DFT results

1. Al6As5Sb (space group P3m1), germanium incorporated on the arsenic sublattice (site 2 of 5), 5% Ge: PBEsol (remark: doubtful: the moment doesn't fit the electron count, so bands are partly filled on this k-mesh) cell spin magnetic moment 0.556 μ_B, maximum spin magnetic moment on a single atom 0.041 μ_B
2. CrO3 (space group Ama2), neutral Cr vacancy, 32-atom cell: r²SCAN+rVV10 cell spin magnetic moment 0.000 μ_B, maximum spin magnetic moment on a single atom 0.548 μ_B
3. RbCuO (space group I4/mmm), manganese incorporated on the copper sublattice, 1 in 12: PBEsol cell spin magnetic moment 4 μ_B
4. Zr2Sn2S7Se (space group Cm), phosphorus incorporated on the sulfur sublattice (site 5 of 5), 1 in 14: PBE cell spin magnetic moment 1 μ_B, maximum spin magnetic moment on a single atom 0.401 μ_B